With r2SCAN+D3(BJ), we obtain for the (100) surface of WZnAl2 (space group I-4m2) (7.4 Å film) a specific surface energy of 2.76 J/m².
With MACE-MPA-0+D3(BJ) (machine-learned potential), we obtain for a chlorine substitutional on oxygen in KCdCO3F (space group P-6c2) (substituted fraction x = 1/18) a substitution energy of 2.13 eV.
With SOGGA, we obtain for ordered Mn3Al0.5Ga0.5 (space group P4/mmm) a computed Eg of 0.00 eV.
Calculations on β-GaS with LDA yield a computed maximum gap around the Fermi energy of 1.337 eV and a computed highest occupied to lowest unoccupied eigenvalue gap of 1.337 eV. Experimentally, GaS (P63/mmc) has a band gap of 2.59 eV (hexagonal, indirect).
With PBEsol, we obtain for InCrO2 (space group R-3m) (remark: without LO-TO splitting) a highest phonon wavenumber at q = 0 (without LO–TO splitting) of 507 cm-1.
With HSE06, we obtain for TiSnS4(001) surface (space group P21/c) (6.1 Å thick layer) (remark: doubtful: it includes the strain energy of another functional's geometry) a specific surface energy of -0.33 J/m².
Calculations on a (100) surface slab of ScCoC2 (roughly 12 angstroms thick) with HSE06 yield a work function of 3.76 eV.
Calculations on Pt6AuCu5(001) surface (space group Immm) (11.6 Å thick layer) with r2SCAN+SOC (remark: doubtful: it includes the strain energy of another functional's geometry) yield a specific surface energy of 2.05 J/m².
With HSE06, we obtain for CuGeAsSe(11-20) surface (space group R3m) (3.9 Å thick layer) (remark: doubtful: it includes the strain energy of another functional's geometry) a specific surface energy of 0.37 J/m².
With EAM (force field), we obtain for Fe3Co2Ni3 (space group P4mm) a VRH shear modulus G of 55.50 GPa, a Young's modulus E in the Hill approximation of 148.3 GPa, an elastic modulus C11 of 261.1 GPa, an elastic modulus C12 of 56.07 GPa, an elastic modulus C13 of 138.9 GPa and an elastic modulus C33 of 167.0 GPa.
Calculations on neutral chlorine on the copper site (4-fold site) in RbCuCl3 (space group I4/mmm) (30-atom simulation cell, with respect to the elemental phases) with LDA (remark: doubtful: it includes the strain energy of another functional's geometry) yield a defect formation enthalpy ΔHf of 1.37 eV.
With HISS, we obtain for NaAlSe2(100) surface (space group I4/mcm) (15.1 Å thick layer) a computed smallest direct gap of 3.752 eV.
With MACE-MPA-0 (machine-learned potential), we obtain for an iron substitutional on germanium (site 1 of 2) in GeS2 (space group Fdd2) (substituted fraction x = 1/12) a substitution energy of 1.09 eV.
With r²SCAN, we obtain for ordered Ta3W0.5Mo0.5(100) surface (space group I4/mmm) (9.1 Å thick layer) a nearest-neighbor distance averaged over all atoms of 2.719 Å, an extent of the slab's atomic coordinates along the surface normal of 6.709 Å and a minimum interatomic distance of 2.685 Å.
With HSE06+D3(BJ), we obtain for a sheet of TaSe2 (space group R-3m) (3 layers) a computed Eg of 0.00 eV. In experiments on bulk TaSe2 (phase not stated), the band gap is 0 eV (a metal, no gap).
With WC, we obtain for neutral gallium on the arsenic site (next to 4 Al) in Ga3Al3PAs5 (space group Pmm2) (cell size N_atoms = 24) (remark: doubtful: the moment doesn't fit the electron count, so bands are partly filled on this k-mesh) a total spin magnetic moment of the cell of 0.701 μ_B and a maximum local spin moment of 0.205 μ_B.
Calculations on neutral aluminum on the phosphorus site (next to 1 Al and 3 In) in ordered In0.8Al0.2P0.4As0.6 (space group Cm) (cell size N_atoms = 30) with LDA yield a computed highest occupied to lowest unoccupied eigenvalue gap of 0.000 eV.
Calculations on the (110) surface of Ti4NbRu5 (space group P4/mmm) (8.7 Å film) with MACE-MPA-0 (machine-learned potential) yield a specific surface energy of 2.28 J/m².
With LDA, we obtain for the (11-20) surface of RbScTe2 (space group R-3m) (6.4 Å film) (remark: doubtful: it includes the strain energy of another functional's geometry) a specific surface energy of 0.55 J/m².
Calculations on ordered BaCd0.5Zn0.5OS(11-20) surface (space group P3m1) (4.1 Å thick layer) with PBEsol+D3(BJ) (remark: doubtful: it includes the strain energy of another functional's geometry) yield a specific surface energy of 0.81 J/m².
With PBEsol, we obtain for K2SrZn2Se3S (space group Cm) a conduction-band effective mass of 0.24 m_e.
With BLYP, we obtain for a neutral strontium vacancy defect in NaSr3TaO6 (space group R-3c) (44-atom simulation cell, with respect to the elemental phases) (remark: doubtful: it includes the strain energy of another functional's geometry) a defect formation enthalpy ΔHf of 8.26 eV.
With r²SCAN, we obtain for Ba3Mg2As4(010) surface (space group C2/m) (9.1 Å thick layer) a valence band maximum below the vacuum level of 2.91 eV.
With PBEsol, we obtain for ZrGe2O6 (space group P-31m) a cell volume per atom of 10.5 Å³ per atom.
Calculations on an indium substitutional on zinc (site 3 of 3) in Sr2Pd4Zn5 (space group Fmmm) (substituted fraction x = 1/15) with PBEsol yield a substitution energy of 0.13 eV.
With HSE06, we obtain for AgCu4Al2 (space group I4/mmm) (remark: doubtful: it includes the strain energy of another functional's geometry) a heat of formation of -0.15 eV atom⁻¹.
With LDA, we obtain for Y10Sn3As3 (space group P-62m) a density of states within about 0.4 eV of the Fermi energy of 0.758 states/eV per atom.
Calculations on NbW2S3TeSe2 (space group Cm) with r2SCAN+D3(BJ) yield a density ρ of 7.525 g cm⁻³, a nearest-neighbor distance averaged over all atoms of 2.467 Å, a unit cell dimension a of 13.03 Å, a lattice parameter b of 3.335 Å, a lattice parameter c of 9.983 Å and a cell angle beta (conventional cell) of 121.0 °.
With HSE06, we obtain for LiFeHf2O6 (space group R3) a computed Eg of 3.90 eV.
Calculations on a neutral Ru vacancy in Hf2Ru6C (space group Fm-3m) (36-atom cell, from the pure elements) with r2SCAN+SOC yield a defect formation enthalpy ΔHf of 1.98 eV.
Calculations on Li2AgAsSe3S (space group Cm) with PBEsol yield a computed Eg of 0.86 eV.
Calculations on Ti substituting for La (site 2 of 2) in La2YScO6 (space group R3) (1 in 6) with PBEsol+SOC yield a total spin magnetic moment of the cell of 0.996 μ_B, a maximum local spin moment of 0.722 μ_B and a largest orbital moment magnitude on any atom of 0.001 μ_B.